According to r2SCAN with semicore states, an O atom (bonded to 2 Ga and 1 Zn at 1.85 to 2.01 Å) in In-Ga-Zn oxide (amorphous, 10:1:1 metal atomic ratio) (defect-free, quenched sample 2) (remark: such values missed their lab check; a learned potential made the glass) has a ¹⁷O quadrupole coupling constant (C_Q) of 4.26 MHz.
At the HSE06 on r2SCAN geometries level, an O atom (bonded to 1 In, 2 Ga and 1 Zn; 3.12 Å from the defect) at interstitial H (charge -1; as H on metal; nearest metals In at 1.9 Å, In at 2.0 Å, Zn at 2.2 Å, Ga at 3.2 Å and Zn at 3.3 Å) in low-density amorphous structure of InGaZnO4 at 5.53 grams per cubic centimetre (remark: such values missed their lab check; a learned potential made the glass; usually not the lowest form at this charge) shows a ¹⁷O quadrupole coupling constant (C_Q) of 2.46 MHz.
At the LAK on r2SCAN geometries level, an O atom (bonded to 4 In; 3.40 Å from the defect) at an O vacancy (charge 0; the missing O was bonded to 3 In; nearest metals In at 1.8 Å, In at 2.2 Å, In at 2.3 Å, In at 2.8 Å and Ga at 3.8 Å) in In-Ga-O in the amorphous phase (In:Ga at. ratio 3:1) (remark: such values missed their lab check; a learned potential made the glass) shows a ¹⁷O quadrupole coupling constant (C_Q) of 1.97 MHz.
According to HSE06 on r2SCAN geometries, an O atom (bonded to 1 In and 2 Ga; 3.13 Å from the defect) at an O vacancy holding one H (charge +1; as H on metal; the missing O was bonded to 1 In and 2 Ga; nearest metals Zn at 2.0 Å, In at 2.3 Å, Ga at 2.7 Å, Ga at 3.1 Å and Ga at 3.4 Å) in In-Ga-Zn oxide (amorphous, 1:4:1 metal atomic ratio) (remark: such values missed their lab check; a learned potential made the glass; includes a lasting rearrangement of the glass) has a ¹⁷O quadrupole coupling constant (C_Q) of 3.95 MHz.